Calculated properties

According to DFT (r2SCAN), CaLaNi8C2 [No. 191] has a resistivity times mean free path along worst axis of 24.2 ×10⁻¹⁶ Ω m².

According to DFT (r2SCAN), TiNiB [Cmcm] has a volume of 10.4 Å³ per atom.